Q: What does DFT (PBE) give for MnCuF6 (space group #2)?
A: The density is 3.87 g/cm³, the energy above competing phases is -38 meV/atom, the cohesive energy is 3.82 eV/atom and the states at Fermi level is 0.20 per eV per atom.

Task: estimate the r2SCAN+U result for Rb5Co2F12 (space group P4/m).
Answer: density 3.90 g/cm³ and energy above competing phases 4 meV/atom

Task: estimate the r2SCAN+U result for LuMnO3 (space group Pnma).
Answer: density 8.38 g/cm³

Q: What does r2SCAN+rVV10 give for Th3Li2P4 (space group #166)?
A: The density is 6.83 g/cm³, the energy above competing phases is 11 meV/atom, the cohesive energy is 5.52 eV/atom and the states at Fermi level is 0.37 per eV per atom.

Q: What does r2SCAN+rVV10 give for Ba3P14 (space group #1)?
A: The density is 3.10 g/cm³ and the cohesive energy is 3.85 eV/atom.

Task: estimate the r2SCAN+rVV10 result for VScCO2 (space group #156).
Answer: density 4.21 g/cm³, energy above competing phases 700 meV/atom and cohesive energy 6.39 eV/atom

Q: What does r2SCAN+rVV10 give for V2ThO6 (space group #139)?
A: The density is 6.38 g/cm³, the energy above competing phases is 217 meV/atom and the cohesive energy is 6.69 eV/atom.

Experimentally, B2O3 (Cmc21) has a density of 3.11 g/cm³ (B2O3-II). Experimentally, B2O3 (phase not stated) has a cohesive energy of 6.467 eV per atom (heats of formation).
Task: estimate the DFT (PBE) result for beta-B2O3 (space group Cmc21).
Answer: density 3.02 g/cm³ and cohesive energy 6.71 eV/atom

Task: estimate the DFT (r2SCAN) result for LiSbSiO5 (space group #15).
Answer: density 4.24 g/cm³ and cohesive energy 5.16 eV/atom

Q: What does DFT (r2SCAN) give for Ga3Hf2Sc3 (space group #193) (spin polarization neglected)?
A: The density is 7.11 g/cm³, the cohesive energy is 4.70 eV/atom and the states at Fermi level is 0.87 per eV per atom.

Q: What does r2SCAN+rVV10 give for PbB2O3F2 (space group #157)?
A: The density is 6.40 g/cm³, the energy above competing phases is -22 meV/atom and the cohesive energy is 5.89 eV/atom.

As measured, SbO2 (cervantite, Pna21) has a density of 6.64 g/cm³ (synthetic). As measured, SbO2 (phase not stated) has a cohesive energy of 4.1853 eV per atom (0 K).
Task: estimate the DFT (r2SCAN) result for β-antimony tetroxide (space group #15).
Answer: density 6.61 g/cm³, energy above competing phases -85 meV/atom and cohesive energy 4.24 eV/atom

Q: What does DFT (PBE) give for MnPCl8 (space group I-4)?
A: The density is 1.51 g/cm³, the energy above competing phases is 12 meV/atom and the cohesive energy is 2.67 eV/atom.

Q: What does r2SCAN+rVV10 give for RbNi3AlO8 (space group Cm)?
A: The density is 5.35 g/cm³, the energy above competing phases is 27 meV/atom and the cohesive energy is 4.80 eV/atom.

As measured, CdAl2S4 (thiogallate, I-4) has a density of 3.06 g/cm³.
Q: What does DFT (PBE) give for CdAl2S4 (cadmium thioaluminate) (space group #160)?
A: The density is 3.48 g/cm³, the energy above competing phases is 99 meV/atom and the cohesive energy is 3.72 eV/atom.

Q: What does r2SCAN+rVV10 give for HgIBr (mercury(II) bromide iodide) (space group #26)?
A: The density is 6.29 g/cm³ and the cohesive energy is 1.66 eV/atom.

Task: estimate the DFT (r2SCAN) result for SnCoTh (space group #189).
Answer: density 10.80 g/cm³, energy above competing phases -3 meV/atom, cohesive energy 5.08 eV/atom and states at Fermi level 0.27 per eV per atom

Q: What does DFT (r2SCAN) give for Na2InSbS4 (space group C2)?
A: The density is 3.79 g/cm³ and the energy above competing phases is 72 meV/atom.

Task: estimate the DFT (r2SCAN) result for AlMnLiAs2 (space group #115).
Answer: density 3.67 g/cm³ and cohesive energy 3.36 eV/atom

Task: estimate the DFT (r2SCAN) result for Ti2VSi6 (space group Fddd).
Answer: density 4.33 g/cm³, energy above competing phases 20 meV/atom, cohesive energy 5.17 eV/atom and states at Fermi level 0.21 per eV per atom

Q: What does DFT (r2SCAN) give for Zr2PdNaF11 (space group #12)?
A: The density is 3.84 g/cm³, the energy above competing phases is 12 meV/atom and the cohesive energy is 5.14 eV/atom.

Task: estimate the r2SCAN+rVV10 result for In2CuAgSe4 (space group #82).
Answer: density 5.76 g/cm³, energy above competing phases 4 meV/atom and cohesive energy 3.44 eV/atom

Task: estimate the r2SCAN+rVV10 result for Li2PtO3 (lithium platinate) (space group #12).
Answer: density 7.77 g/cm³ and cohesive energy 4.51 eV/atom

Q: What does DFT (r2SCAN) give for Li5GaS4 (space group P21/m)?
A: The density is 2.30 g/cm³, the energy above competing phases is 15 meV/atom and the cohesive energy is 3.62 eV/atom.

Q: What does DFT (PBE) give for CsB2F7 (space group #1)?
A: The density is 2.66 g/cm³ and the cohesive energy is 5.08 eV/atom.

As measured, V2O5 (Pmmn) has a cohesive energy of 5.56 eV per atom. As measured, V2O5 (rhombic, Pmmn) has a density of 3.357 g/cm³ (291 K).
Q: What does DFT (r2SCAN) give for V2O5 (vanadium pentoxide) (space group #80) (spin polarization neglected)?
A: The density is 1.85 g/cm³ and the cohesive energy is 5.78 eV/atom.

Experimentally, Al3Zr4 (P6/mmm) has a density of 5.372 g/cm³ (X-ray density).
Task: estimate the DFT (r2SCAN) result for Al3Zr4 (space group #191).
Answer: density 5.36 g/cm³, cohesive energy 5.30 eV/atom and states at Fermi level 0.47 per eV per atom

Q: What does DFT (r2SCAN) give for AuCs2I7 (space group #139)?
A: The density is 4.62 g/cm³, the energy above competing phases is 18 meV/atom and the cohesive energy is 2.15 eV/atom.

Q: What does DFT (r2SCAN) give for Cr2NiGeO6 (space group #146)?
A: The density is 5.72 g/cm³, the energy above competing phases is 27 meV/atom and the cohesive energy is 5.24 eV/atom.

Task: estimate the r2SCAN+U result for Fe2CaTeF4 (space group #166).
Answer: density 4.87 g/cm³ and energy above competing phases 136 meV/atom

Q: What does r2SCAN+rVV10 give for Sr4TeS3 (space group R-3m)?
A: The density is 4.04 g/cm³, the energy above competing phases is 31 meV/atom and the cohesive energy is 4.78 eV/atom.

Q: What does r2SCAN+rVV10 give for Hg3Tl2S4 (space group #15)?
A: The density is 8.07 g/cm³, the energy above competing phases is 24 meV/atom and the cohesive energy is 2.42 eV/atom.